Task: estimate the DFT (r2SCAN) result for rhombohedral SnMg₃Sc₄ in R3̄m.
Answer: ΔHf -0.2 eV per atom